Simulation summary

GeIn2Te4, 2D sheet, biaxial in-plane strain ε = -0.75% | PET-MAD-S 1.6 (machine-learned potential) | ΔE vs. the undeformed cell: 0.971 meV atom⁻¹ | average in-plane stress σ2D (+ tensile, − compressive): -0.950 N/m
PdS5SeTa2, 2D sheet, uniaxial ε = +1% along the shortest lattice translation | PET-OMAD-S (machine-learned potential) | ΔE vs. the undeformed cell: 1.021 meV atom⁻¹ | 2D uniaxial stress σ (positive in tension): 0.971 N/m
ordered W0.5Mo0.5O3, 2D sheet, biaxial in-plane strain ε = +1.5% | DFT-PBEsol | ΔE vs. the undeformed cell: 4.303 meV atom⁻¹ | average in-plane stress σ2D (+ tensile, − compressive): 3.052 N/m
ZrSiC2 [P63mc], -2.25% uniaxial strain along [0001], other dimensions held | MACE-MPA-0 (machine-learned potential) | ΔE vs. the undeformed cell: 5.718 meV atom⁻¹ | uniaxial stress σ (positive in tension): -6.331 GPa
cubic AsGa, +2% uniaxial deformation along [111], cell otherwise fixed | DFT (r2SCAN) | ΔE vs. the undeformed cell: 4.220 meV atom⁻¹ | uniaxial stress σ (positive in tension): 2.929 GPa
2H-Ag, (10-10) biaxial strain, ε = -1.2% | EAM (force field) | ΔE vs. the undeformed cell: 2.517 meV atom⁻¹ | direction-averaged in-plane stress σip (positive for tension): -1.997 GPa
Ge3Si11 [R3m], uniaxial strain ε = +1% along [0001] | SevenNet-l3i5 (machine-learned potential) | ΔE vs. the undeformed cell: 0.832 meV atom⁻¹ | uniaxial stress σ (positive in tension): 1.257 GPa
GeO4Ti [F-43m], (001) biaxial strain, ε = -1.5% | DFT-PBE | ΔE vs. the undeformed cell: 2.480 meV atom⁻¹ | direction-averaged in-plane stress σip (positive for tension): -1.032 GPa
NbSn3S8, sheet, -1% biaxial strain in its plane | CHGNet 0.3.0 (machine-learned potential) | ΔE vs. the undeformed cell: 1.100 meV atom⁻¹ | average in-plane stress σ2D (+ tensile, − compressive): -0.464 N/m
FeCoB2 [Amm2], +4.5% shear strain between [001] and [100] | PET-OMat-S (machine-learned potential) | ΔE vs. the undeformed cell: 9.467 meV atom⁻¹ | τ: 8.581 GPa
Au2CsSc3Te6 [C2/m], uniaxial strain ε = +1.5% along [010] | SevenNet-0 (machine-learned potential) | ΔE vs. the undeformed cell: 0.722 meV atom⁻¹ | uniaxial stress σ (positive in tension): 0.492 GPa
BaCu2SnSe4 [Ama2], -1% biaxial strain in the (001) plane | DFT-PBE | ΔE vs. the undeformed cell: 1.377 meV atom⁻¹ | direction-averaged in-plane stress σip (positive for tension): -0.744 GPa
ordered Cd0.1Zn0.9 [Amm2], +1.5% (001) biaxial strain, out-of-plane dimension fixed | DFT (r2SCAN) (remark: doubtful) | ΔE vs. the undeformed cell: 3.709 meV atom⁻¹
CdHg2Te3 [Imm2], +2.4% biaxial strain in the (001) plane | DFT (LDA) | ΔE vs. the undeformed cell: 4.669 meV atom⁻¹ | direction-averaged in-plane stress σip (positive for tension): 0.922 GPa
PtSi2Ti [Pm], uniaxial strain ε = +1% along [100] | PET-OMAD-S (machine-learned potential) | ΔE vs. the undeformed cell: 0.636 meV atom⁻¹ | uniaxial stress σ (positive in tension): 1.311 GPa
ordered In0.5Ga0.25Al0.25Sb [P3m1], (11-20) biaxial strain, ε = -3.6% | DFT-PBE (remark: doubtful) | ΔE vs. the undeformed cell: 22.89 meV atom⁻¹
H4V2Zr [I4_1/a], (110) biaxial strain, ε = +1.2% | MACE-MPA-0 (machine-learned potential) | ΔE vs. the undeformed cell: 2.036 meV atom⁻¹ | direction-averaged in-plane stress σip (positive for tension): 3.171 GPa
ordered Ta0.5Nb0.5VO5 [Amm2], (001) biaxial strain, ε = +2% | PW91 | ΔE vs. the undeformed cell: 6.697 meV atom⁻¹ | direction-averaged in-plane stress σip (positive for tension): 3.284 GPa
Ge7Si [P3m1], +3% biaxial strain in the (0001) plane, other dimensions held | GFN1-xTB (tight binding) | ΔE vs. the undeformed cell: 20.49 meV atom⁻¹ | direction-averaged in-plane stress σip (positive for tension): 4.163 GPa
Mg3Zn2O5 [R-3m], +3% uniaxial strain along [0001] | rigid-ion Morse (force field) | ΔE vs. the undeformed cell: 7.215 meV atom⁻¹ | uniaxial stress σ (positive in tension): 8.418 GPa
Cd2HgMg2Te6Zn [C2], (100) biaxial strain, ε = +0.5% | CHGNet 0.3.0 (machine-learned potential) | ΔE vs. the undeformed cell: 0.061 meV atom⁻¹ | direction-averaged in-plane stress σip (positive for tension): 0.047 GPa
Al4CdO7 [C2/c], uniaxial strain ε = +2.4% along [100] | PET-OMAD-S (machine-learned potential) | ΔE vs. the undeformed cell: 2.420 meV atom⁻¹ | uniaxial stress σ (positive in tension): 2.548 GPa
CoNi5O6 [P-3m1], +2.4% (0001) biaxial strain, out-of-plane dimension fixed | PET-OMat-S (machine-learned potential) | ΔE vs. the undeformed cell: 13.83 meV atom⁻¹ | direction-averaged in-plane stress σip (positive for tension): 9.319 GPa
IrNi3Si4 [Cc], uniaxial strain ε = +1.6% along [001] | GFN1-xTB (tight binding) | ΔE vs. the undeformed cell: 1.461 meV atom⁻¹ | uniaxial stress σ (positive in tension): 1.780 GPa